Computed values

Formula & Symmetry & System & Theory & Remark & Result & measured \\
\hline
fcc Ir & - & - & r2SCAN+rVV10 & - & shear modulus of elasticity 248 GPa; Young's modulus 615 GPa & shear modulus 210 GPa (fcc), Young's modulus 530 GPa (fcc, approximate) \\
TiTaSi & Fddd & interstitial F & r2SCAN & - & F binding energy (one added atom) 1.51 eV; lattice volume expansion due to a single fluorine interstitial 8.8 Å^3; F-induced change in net cell magnetic moment (one atom added) 0.00 Bohr magnetons & - \\
monoclinic Y$_3$Cu$_7$Si$_4$ & C2/m, #12 & - & r2SCAN & - & magnetic moment per atom 0.00 μB per atom & - \\
(111) tetragonal AgAu$_5$Ga surface & P4/mmm, #123 & - & r2SCAN & - & specific surface energy 0.86 J/m² & - \\
defect chalcopyrite HgIn$_2$Te$_4$ & - & - & r2SCAN & - & shear modulus of elasticity 14 GPa; Young's modulus 36 GPa & - \\
orthorhombic BiAsS$_3$ & Pna2$_1$, #33 & - & r2SCAN & - & ρ 4.81 g/cm^3; E$_{hull}$ (compound itself excluded from the hull) 43 meV/atom; cohesion energy 3.04 eV per atom & - \\
orthorhombic Bi$_2$SiO$_5$ & Cmc2$_1$, #36 & - & G0W0@r2SCAN & - & computed E$_g$^QP (G₀W₀) 4.52 eV & - \\
KSbTeO6 & Imma & (112) surface & r2SCAN & may be polar & specific surface energy 1.22 J/m² & - \\
tetragonal AgAl$_3$P$_2$Te$_2$ & P-4m2, #115 & - & HSE06 & - & computed energy band gap 1.22 eV & - \\
rhombohedral Zn$_5$TeS$_4$ & R3m, #160 & - & r2SCAN+rVV10 & - & hydrogenic donor binding energy 31.3 meV; effective donor Bohr radius a$_D$ 25.1 Å; static relative permittivity ε$_r$ screening a point charge 9.2 & - \\
orthorhombic CdSiAsP & I2$_1$2$_1$2$_1$, #24 & start: r²SCAN & G0W0@r2SCAN & - & minimum direct G0W0 band gap (r2SCAN starting point) 1.98 eV; difference between the direct and fundamental band gaps (G0W0 from r2SCAN) 0.00 eV & - \\
(101) L10 PdCd surface & - & - & r2SCAN & - & vacuum work function 4.47 eV & - \\
monoclinic LiVO$_3$ & C2/c, #15 & - & r2SCAN & - & equilibrium crystal shape (ECS) elongation 1.39; flatness of the equilibrium crystal shape 1.09; dominant facet family's share of the equilibrium crystal shape (ECS) area 68 %; weighted surface energy of the Wulff shape 0.41 J/m²; formation energy at a particle size of 5 nm -2.485 eV per atom; sphericity of the equilibrium crystal shape 0.849 & - \\
cubic ThAg$_2$Cd & Fm-3m, #225 & - & revTPSS & - & magnetic moment per atom 0.00 μB per atom & - \\
orthorhombic Fe$_3$Ir$_{13}$ & Amm2, #38 & - & r2SCAN & - & lowest energy change on exchanging the positions of two dissimilar atoms -0.22 eV & - \\
(010) orthorhombic K$_2$CdSnO$_4$ surface & Pmn2$_1$, #31 & - & band alignment in G0W0 (on r2SCAN's bands) & - & IP (G0W0) 5.56 eV; EA (G0W0) 1.71 eV & - \\
tetragonal ZnZrN$_2$ & I-42d, #122 & - & r2SCAN & - & heat of formation -1.03 eV per atom & - \\
(0001) hexagonal Cs$_3$Fe$_2$F$_9$ surface & P6$_3$/mmc, #194 & - & r2SCAN+U & - & specific surface energy 0.16 J/m² & - \\
Ta5NbC4 & C2/m & (100) surface & r2SCAN & - & specific surface energy 2.54 J/m² & - \\
(010) monoclinic CuCdGaS$_3$ surface & Cm, #8 & - & r2SCAN+rVV10 & - & electron affinity at the semilocal level 4.35 eV; IE (semilocal DFT) 5.02 eV & - \\
orthorhombic NiSnP & Pbca, #61 & - & r2SCAN & - & shear modulus of elasticity 72 GPa; Young's modulus 178 GPa & - \\
(010) orthorhombic Ti$_4$N surface & Cmmm, #65 & - & r2SCAN+rVV10 & - & specific surface energy 2.44 J/m² & - \\
(11-20) LiNbO3-type ZnGeO$_3$ surface & - & - & r2SCAN+rVV10 & - & electron affinity at the semilocal level 5.59 eV; IE (semilocal DFT) 8.11 eV & - \\
ZnMoO4 & C2/m & (110) surface & r2SCAN & - & ionisation energy 7.43 eV & - \\